Relaxed structures from a DFT study of Ga on Au's site at the 1/2⟨110⟩ 60° dislocation in Au (Fm-3m)

They can include metastable forms and reference structures, such as a clean host or a free molecule. Learned potentials proposed many of the starting structures, and made any amorphous part.

The defect in the dipole's cell (Au629Ga), relaxed in PBEsol with the first 429 atoms held:
630
Lattice="43.9403 0 -0.7218 1.2405 28.2963 0.7132 0 0 8.6613" pbc="T T T"
Au 36.045 0.956 -0.277
Au 20.598 1.246 -0.286
Au 27.482 3.318 -0.309
Au 32.586 3.256 -0.284
Au 22.343 3.484 -0.265
Au 42.462 10.467 -0.264
Au 44.093 12.923 -0.321
Au 37.706 3.279 -0.156
Au 29.203 5.614 -0.243
Au 34.266 5.583 -0.192
Au 24.117 5.735 -0.234
Au 30.933 7.942 -0.177
Au 25.957 8.037 -0.189
Au 40.888 8.031 -0.162
Au 37.557 10.347 -0.157
Au 39.202 12.779 -0.186
Au 40.848 15.215 -0.201
Au 42.473 17.647 -0.219
Au 41.219 1.049 -0.068
Au 39.33 5.637 -0.109
Au 35.922 7.942 -0.146
Au 42.842 3.41 -0.025
Au 3.418 10.666 0.269
Au 1.867 8.208 0.388
Au 1.799 15.387 0.369
Au 20.11 27.293 0.397
Au 40.818 26.998 0.543
Au 42.774 22.468 0.58
Au 0.494 5.775 0.713
Au 44.384 24.811 0.692
Au 2.457 1.239 0.805
Au 4.097 3.591 0.917
Au 7.662 1.351 1.085
Au 30.035 3.273 1.136
Au 18.012 1.334 1.193
Au 12.848 1.4 1.218
Au 35.143 3.259 1.212
Au 24.919 3.391 1.15
Au 19.751 3.582 1.217
Au 31.735 5.588 1.218
Au 26.666 5.664 1.198
Au 21.545 5.822 1.233
Au 5.761 5.899 1.224
Au 43.357 8.107 1.224
Au 40.011 10.398 1.245
Au 41.647 12.837 1.196
Au 43.294 15.285 1.17
Au 38.634 0.983 1.28
Au 9.334 3.659 1.262
Au 14.542 3.7 1.284
Au 36.798 5.597 1.295
Au 16.305 5.97 1.303
Au 33.429 7.931 1.283
Au 28.44 7.978 1.257
Au 38.409 7.977 1.301
Au 23.492 8.119 1.263
Au 18.646 8.322 1.307
Au 41.597 20.023 1.274
Au 43.805 1.14 1.448
Au 40.27 3.332 1.357
Au 41.872 5.698 1.374
Au 11.007 5.981 1.366
Au 9.122 8.33 1.445
Au 13.89 8.419 1.369
Au 20.42 10.669 1.357
Au 15.572 10.831 1.417
Au 10.721 10.801 1.496
Au 12.356 13.234 1.533
Au 17.24 13.196 1.471
Au 18.917 15.545 1.533
Au 4.005 22.616 1.545
Au 2.067 27.171 1.468
Au 5.866 10.718 1.619
Au 7.485 13.149 1.627
Au 9.132 15.587 1.625
Au 14.023 15.634 1.564
Au 10.79 18.008 1.618
Au 15.715 18.008 1.606
Au 7.477 20.34 1.625
Au 12.456 20.394 1.639
Au 9.081 22.722 1.625
Au 5.604 24.982 1.56
Au 7.237 27.334 1.633
Au 4.296 8.295 1.67
Au 4.246 15.476 1.737
Au 5.88 17.917 1.686
Au 2.531 20.204 1.712
Au 17.445 20.357 1.665
Au 14.144 22.739 1.703
Au 10.732 25.063 1.705
Au 0.971 10.565 1.813
Au 2.598 13.026 1.765
Au 0.98 17.745 1.847
Au 15.841 25.058 1.786
Au 12.407 27.382 1.825
Au 17.54 27.356 1.858
Au 41.772 24.726 1.986
Au 43.414 27.073 2.108
Au 1.488 3.501 2.22
Au 3.093 5.848 2.314
Au 5.052 1.319 2.366
Au 36.045 0.956 2.61
Au 20.598 1.246 2.601
Au 10.262 1.38 2.627
Au 27.482 3.318 2.578
Au 32.586 3.256 2.603
Au 22.343 3.484 2.622
Au 6.723 3.623 2.591
Au 29.203 5.614 2.644
Au 42.462 10.467 2.623
Au 44.093 12.923 2.566
Au 44.024 20.101 2.555
Au 15.429 1.388 2.66
Au 37.706 3.279 2.731
Au 11.938 3.695 2.737
Au 17.148 3.66 2.698
Au 34.266 5.583 2.695
Au 24.117 5.735 2.653
Au 18.942 5.908 2.709
Au 30.933 7.942 2.711
Au 35.922 7.942 2.741
Au 25.957 8.037 2.698
Au 40.888 8.031 2.725
Au 21.054 8.219 2.725
Au 37.557 10.347 2.73
Au 39.202 12.779 2.701
Au 40.848 15.215 2.687
Au 42.473 17.647 2.668
Au 41.219 1.049 2.819
Au 39.33 5.637 2.779
Au 8.383 5.939 2.796
Au 13.651 5.997 2.784
Au 11.514 8.386 2.846
Au 16.263 8.397 2.781
Au 22.843 10.556 2.78
Au 17.998 10.77 2.828
Au 42.842 3.41 2.863
Au 13.146 10.839 2.897
Au 19.678 13.114 2.891
Au 14.798 13.238 2.943
Au 1.439 22.538 2.922
Au 3.031 24.902 2.941
Au 6.713 8.3 2.967
Au 8.297 10.752 2.992
Au 9.92 13.196 3.019
Au 11.576 15.624 3.033
Au 16.472 15.608 2.99
Au 18.173 17.963 3.049
Au 6.548 22.679 3.028
Au 4.653 27.264 2.984
Au 5.044 13.1 3.134
Au 6.69 15.538 3.118
Au 8.333 17.971 3.086
Au 13.252 18.023 3.052
Au 4.998 20.283 3.091
Au 9.963 20.378 3.069
Au 14.952 20.387 3.098
Au 11.613 22.74 3.112
Au 8.168 25.039 3.072
Au 3.418 10.666 3.156
Au 3.428 17.845 3.199
Au 16.676 22.719 3.165
Au 18.393 25.019 3.232
Au 13.289 25.069 3.204
Au 9.827 27.364 3.191
Au 1.867 8.208 3.275
Au 1.799 15.387 3.256
Au 20.11 27.293 3.284
Au 14.975 27.384 3.3
Au 40.818 26.998 3.43
Au 42.774 22.468 3.467
Au 0.494 5.775 3.6
Au 44.384 24.811 3.579
Au 2.457 1.239 3.692
Au 4.097 3.591 3.804
Au 7.662 1.351 3.972
Au 30.035 3.273 4.023
Au 24.919 3.391 4.037
Au 18.012 1.334 4.08
Au 12.848 1.4 4.105
Au 35.143 3.259 4.099
Au 19.751 3.582 4.104
Au 9.334 3.659 4.149
Au 31.735 5.588 4.105
Au 26.666 5.664 4.085
Au 21.545 5.822 4.12
Au 5.761 5.899 4.111
Au 28.44 7.978 4.144
Au 43.357 8.107 4.111
Au 40.011 10.398 4.132
Au 41.647 12.837 4.083
Au 43.294 15.285 4.057
Au 38.634 0.983 4.167
Au 40.27 3.332 4.244
Au 14.542 3.7 4.171
Au 36.798 5.597 4.182
Au 16.305 5.97 4.191
Au 33.429 7.931 4.17
Au 38.409 7.977 4.188
Au 23.492 8.119 4.15
Au 18.646 8.322 4.194
Au 20.42 10.669 4.245
Au 41.597 20.023 4.161
Au 43.805 1.14 4.335
Au 41.872 5.698 4.261
Au 11.007 5.981 4.253
Au 9.122 8.33 4.332
Au 13.89 8.419 4.257
Au 15.572 10.831 4.304
Au 10.721 10.801 4.383
Au 12.356 13.234 4.42
Au 17.24 13.196 4.358
Au 18.917 15.545 4.42
Au 4.005 22.616 4.433
Au 5.604 24.982 4.447
Au 2.067 27.171 4.355
Au 5.866 10.718 4.506
Au 7.485 13.149 4.514
Au 9.132 15.587 4.512
Au 14.023 15.634 4.451
Au 10.79 18.008 4.505
Au 15.715 18.008 4.493
Au 7.477 20.34 4.512
Au 12.456 20.394 4.526
Au 9.081 22.722 4.512
Au 7.237 27.334 4.52
Au 4.296 8.295 4.557
Au 4.246 15.476 4.624
Au 5.88 17.917 4.573
Au 2.531 20.204 4.599
Au 17.445 20.357 4.552
Au 14.144 22.739 4.59
Au 10.732 25.063 4.592
Au 0.971 10.565 4.7
Au 2.598 13.026 4.652
Au 0.98 17.745 4.734
Au 15.841 25.058 4.673
Au 12.407 27.382 4.712
Au 17.54 27.356 4.746
Au 41.772 24.726 4.873
Au 43.414 27.073 4.996
Au 1.488 3.501 5.107
Au 3.093 5.848 5.201
Au 5.052 1.319 5.253
Au 44.024 20.101 5.442
Au 36.045 0.956 5.497
Au 20.598 1.246 5.488
Au 10.262 1.38 5.514
Au 15.429 1.388 5.547
Au 27.482 3.318 5.465
Au 32.586 3.256 5.49
Au 22.343 3.484 5.51
Au 6.723 3.623 5.478
Au 29.203 5.614 5.531
Au 24.117 5.735 5.54
Au 42.462 10.467 5.51
Au 44.093 12.923 5.453
Au 37.706 3.279 5.618
Au 11.938 3.695 5.624
Au 17.148 3.66 5.586
Au 34.266 5.583 5.582
Au 18.942 5.908 5.596
Au 30.933 7.942 5.598
Au 35.922 7.942 5.628
Au 25.957 8.037 5.586
Au 40.888 8.031 5.612
Au 21.054 8.219 5.612
Au 37.557 10.347 5.617
Au 39.202 12.779 5.588
Au 40.848 15.215 5.574
Au 42.473 17.647 5.555
Au 41.219 1.049 5.706
Au 39.33 5.637 5.666
Au 8.383 5.94 5.683
Au 13.651 5.997 5.671
Au 11.514 8.386 5.733
Au 16.263 8.397 5.668
Au 22.843 10.556 5.667
Au 17.998 10.77 5.715
Au 42.842 3.41 5.75
Au 13.145 10.839 5.784
Au 19.678 13.114 5.778
Au 14.798 13.238 5.83
Au 1.439 22.538 5.809
Au 3.031 24.902 5.828
Au 6.713 8.3 5.855
Au 8.297 10.752 5.879
Au 9.92 13.196 5.906
Au 11.576 15.624 5.92
Au 16.472 15.608 5.877
Au 13.252 18.023 5.939
Au 18.173 17.963 5.936
Au 6.548 22.679 5.916
Au 4.653 27.264 5.871
Au 3.418 10.666 6.043
Au 5.044 13.1 6.021
Au 6.69 15.538 6.005
Au 8.333 17.971 5.973
Au 4.998 20.283 5.978
Au 9.963 20.378 5.956
Au 14.952 20.387 5.985
Au 11.613 22.74 5.999
Au 8.168 25.039 5.959
Au 1.799 15.387 6.143
Au 3.428 17.845 6.086
Au 16.676 22.719 6.052
Au 18.393 25.019 6.119
Au 13.289 25.069 6.091
Au 9.827 27.364 6.078
Au 1.867 8.208 6.162
Au 20.11 27.293 6.171
Au 14.975 27.384 6.187
Au 40.818 26.998 6.317
Au 42.774 22.468 6.354
Au 0.494 5.775 6.487
Au 44.384 24.811 6.466
Au 2.457 1.239 6.579
Au 4.097 3.591 6.692
Au 7.662 1.351 6.859
Au 30.035 3.273 6.91
Au 24.919 3.391 6.925
Au 43.294 15.285 6.944
Au 18.012 1.334 6.968
Au 12.848 1.4 6.992
Au 35.143 3.259 6.987
Au 19.751 3.582 6.991
Au 9.334 3.659 7.037
Au 31.735 5.588 6.992
Au 26.666 5.664 6.973
Au 21.545 5.822 7.007
Au 5.761 5.899 6.998
Au 28.44 7.978 7.031
Au 23.492 8.119 7.038
Au 43.357 8.107 6.999
Au 40.011 10.398 7.019
Au 41.647 12.837 6.971
Au 41.597 20.023 7.048
Au 38.634 0.983 7.053
Au 40.27 3.332 7.131
Au 14.542 3.7 7.058
Au 36.798 5.597 7.069
Au 41.872 5.698 7.149
Au 11.007 5.981 7.14
Au 16.305 5.97 7.078
Au 33.429 7.931 7.057
Au 38.409 7.977 7.075
Au 18.646 8.322 7.081
Au 13.89 8.419 7.144
Au 20.42 10.669 7.131
Au 43.805 1.14 7.223
Au 9.122 8.33 7.219
Au 15.572 10.831 7.191
Au 17.24 13.196 7.245
Au 2.067 27.171 7.242
Au 10.721 10.801 7.27
Au 12.356 13.234 7.307
Au 18.917 15.545 7.307
Au 14.023 15.634 7.338
Au 4.005 22.616 7.32
Au 5.604 24.982 7.334
Au 4.296 8.295 7.444
Au 5.866 10.718 7.393
Au 7.485 13.149 7.402
Au 9.132 15.587 7.399
Au 10.79 18.008 7.392
Au 15.715 18.008 7.38
Au 7.477 20.34 7.399
Au 12.456 20.394 7.413
Au 17.445 20.357 7.439
Au 9.081 22.722 7.399
Au 7.237 27.334 7.407
Au 2.598 13.026 7.539
Au 4.246 15.476 7.511
Au 5.88 17.917 7.461
Au 2.531 20.204 7.486
Au 14.144 22.739 7.477
Au 10.732 25.063 7.479
Au 0.971 10.565 7.586
Au 0.98 17.745 7.621
Au 15.841 25.058 7.56
Au 12.407 27.382 7.599
Au 17.54 27.356 7.633
Au 41.772 24.726 7.76
Au 43.414 27.073 7.883
Au 1.488 3.502 7.994
Au 5.052 1.319 8.14
Au 3.093 5.848 8.088
Au 44.024 20.101 8.33
Au 10.262 1.38 8.401
Au 15.429 1.388 8.434
Au 6.723 3.623 8.365
Au 11.938 3.695 8.511
Au 17.148 3.66 8.472
Au 18.942 5.908 8.483
Au 21.054 8.219 8.499
Au 8.383 5.939 8.569
Au 13.651 5.997 8.558
Au 11.514 8.386 8.62
Au 16.263 8.397 8.555
Au 22.843 10.556 8.554
Au 17.998 10.77 8.602
Au 6.713 8.3 8.741
Au 13.146 10.839 8.671
Au 19.678 13.114 8.665
Au 14.798 13.238 8.717
Au 1.439 22.538 8.695
Au 3.031 24.902 8.715
Au 8.297 10.752 8.766
Au 9.92 13.196 8.793
Au 11.576 15.624 8.807
Au 16.472 15.608 8.764
Au 13.252 18.023 8.826
Au 18.173 17.963 8.823
Au 9.963 20.378 8.843
Au 6.548 22.679 8.802
Au 8.168 25.039 8.846
Au 4.653 27.264 8.757
Au 5.044 13.1 8.908
Au 6.69 15.538 8.892
Au 8.333 17.971 8.86
Au 4.998 20.283 8.865
Au 14.952 20.387 8.872
Au 11.613 22.74 8.886
Au 16.676 22.719 8.939
Au 3.428 17.845 8.973
Au 18.393 25.019 9.006
Au 13.289 25.069 8.977
Au 9.827 27.364 8.965
Au 14.975 27.384 9.074
Au 30.896 0.942 -0.378
Au 25.767 1.044 -0.356
Au 32.638 10.304 -0.128
Au 27.719 10.377 -0.125
Au 29.421 12.727 -0.067
Au 34.319 12.699 -0.108
Au 35.975 15.127 -0.093
Au 37.596 17.57 -0.061
Au 24.542 12.897 -0.036
Au 31.099 15.091 -0.019
Au 26.22 15.243 0.033
Au 32.757 17.483 0.023
Au 39.171 20.019 -0.027
Au 21.355 15.453 0.073
Au 27.912 17.605 0.093
Au 23.056 17.792 0.144
Au 34.347 19.944 0.087
Au 32.269 22.356 0.145
Au 37.496 22.379 0.129
Ga 29.617 19.938 0.153
Au 24.855 20.131 0.201
Au 19.932 20.302 0.224
Au 26.903 22.459 0.228
Au 28.736 24.648 0.229
Au 33.947 24.645 0.19
Au 21.756 22.607 0.273
Au 39.151 24.696 0.324
Au 23.528 24.864 0.307
Au 30.442 26.936 0.268
Au 35.612 26.947 0.295
Au 25.277 27.1 0.328
Au 33.463 0.941 1.095
Au 28.334 0.976 1.068
Au 23.186 1.143 1.119
Au 30.175 10.324 1.316
Au 35.101 10.314 1.307
Au 25.276 10.457 1.323
Au 36.761 12.734 1.303
Au 38.409 15.17 1.303
Au 40.025 17.602 1.317
Au 31.87 12.695 1.36
Au 26.979 12.805 1.39
Au 22.11 13.007 1.426
Au 33.54 15.092 1.391
Au 28.658 15.157 1.447
Au 35.174 17.527 1.432
Au 23.787 15.344 1.498
Au 30.322 17.528 1.49
Au 31.924 19.923 1.53
Au 36.751 19.991 1.491
Au 25.481 17.684 1.567
Au 20.62 17.889 1.6
Au 27.289 20.035 1.599
Au 29.578 22.305 1.606
Au 34.882 22.347 1.562
Au 31.322 24.614 1.647
Au 22.403 20.225 1.661
Au 40.111 22.416 1.688
Au 24.32 22.524 1.698
Au 19.211 22.673 1.725
Au 36.544 24.665 1.663
Au 26.118 24.768 1.719
Au 33.017 26.922 1.706
Au 27.867 26.995 1.734
Au 20.953 24.952 1.776
Au 38.21 26.969 1.831
Au 22.689 27.202 1.81
Au 30.896 0.942 2.509
Au 25.767 1.045 2.53
Au 32.638 10.303 2.757
Au 27.719 10.378 2.76
Au 29.422 12.731 2.816
Au 34.319 12.7 2.779
Au 35.975 15.128 2.795
Au 37.595 17.571 2.827
Au 24.541 12.894 2.851
Au 31.099 15.095 2.864
Au 26.217 15.23 2.919
Au 32.746 17.495 2.908
Au 39.171 20.019 2.859
Au 21.355 15.453 2.961
Au 27.894 17.562 2.985
Au 23.054 17.793 3.031
Au 29.618 19.917 3.042
Au 34.341 19.943 2.962
Au 32.246 22.326 3.035
Au 37.494 22.378 3.017
Au 24.848 20.129 3.084
Au 19.932 20.301 3.111
Au 26.922 22.432 3.111
Au 33.937 24.631 3.078
Au 28.726 24.657 3.114
Au 21.756 22.605 3.16
Au 39.15 24.695 3.211
Au 23.527 24.862 3.194
Au 30.44 26.936 3.155
Au 35.607 26.943 3.183
Au 25.277 27.099 3.216
Au 33.464 0.941 3.982
Au 28.333 0.974 3.955
Au 23.186 1.144 4.006
Au 30.174 10.325 4.202
Au 35.101 10.314 4.194
Au 25.275 10.454 4.211
Au 31.871 12.688 4.244
Au 36.761 12.734 4.19
Au 38.409 15.17 4.19
Au 40.026 17.602 4.203
Au 26.976 12.795 4.278
Au 22.11 13.007 4.313
Au 28.656 15.132 4.338
Au 33.539 15.094 4.276
Au 35.167 17.53 4.317
Au 23.786 15.342 4.386
Au 30.326 17.483 4.391
Au 36.748 19.991 4.376
Au 34.88 22.339 4.449
Au 25.474 17.68 4.455
Au 20.622 17.89 4.488
Au 31.989 19.903 4.451
Au 27.242 20.02 4.509
Au 29.571 22.351 4.513
Au 31.328 24.619 4.532
Au 36.54 24.663 4.549
Au 22.403 20.225 4.55
Au 40.112 22.416 4.574
Au 24.321 22.52 4.583
Au 19.21 22.673 4.613
Au 26.122 24.759 4.601
Au 33.018 26.923 4.593
Au 27.863 26.996 4.625
Au 20.953 24.952 4.663
Au 38.208 26.968 4.718
Au 22.689 27.203 4.696
Au 30.894 0.942 5.396
Au 25.767 1.045 5.419
Au 32.638 10.302 5.646
Au 27.719 10.375 5.649
Au 29.421 12.723 5.708
Au 34.318 12.699 5.665
Au 24.541 12.895 5.738
Au 35.974 15.128 5.681
Au 37.594 17.571 5.711
Au 39.17 20.019 5.746
Au 31.1 15.08 5.751
Au 26.217 15.231 5.808
Au 21.355 15.454 5.848
Au 32.749 17.487 5.803
Au 27.896 17.562 5.866
Au 23.057 17.795 5.922
Au 29.62 19.911 5.917
Au 34.347 19.941 5.872
Au 32.248 22.325 5.915
Au 37.495 22.378 5.903
Au 24.858 20.133 5.986
Au 19.932 20.302 6
Au 26.918 22.433 5.996
Au 21.756 22.606 6.047
Au 28.728 24.647 6.011
Au 33.935 24.631 5.965
Au 30.437 26.934 6.042
Au 39.151 24.695 6.097
Au 23.527 24.863 6.079
Au 35.607 26.942 6.07
Au 25.276 27.099 6.1
Au 28.333 0.975 6.842
Au 33.462 0.941 6.868
Au 23.186 1.143 6.893
Au 30.175 10.322 7.091
Au 35.101 10.314 7.081
Au 25.275 10.456 7.099
Au 31.871 12.691 7.134
Au 36.761 12.734 7.077
Au 38.408 15.17 7.077
Au 40.025 17.602 7.09
Au 26.978 12.8 7.167
Au 22.111 13.008 7.2
Au 28.656 15.145 7.228
Au 33.54 15.088 7.163
Au 35.175 17.525 7.204
Au 23.788 15.346 7.273
Au 30.328 17.493 7.28
Au 25.485 17.69 7.344
Au 36.753 19.99 7.265
Au 34.883 22.346 7.335
Au 20.62 17.89 7.375
Au 31.932 19.918 7.37
Au 27.309 20.05 7.424
Au 22.406 20.225 7.436
Au 29.589 22.289 7.423
Au 31.319 24.613 7.414
Au 36.545 24.665 7.435
Au 40.111 22.415 7.461
Au 24.32 22.526 7.471
Au 19.211 22.673 7.499
Au 26.118 24.768 7.484
Au 20.953 24.952 7.55
Au 33.014 26.922 7.48
Au 27.868 26.992 7.51
Au 38.21 26.969 7.604
Au 22.689 27.203 7.584
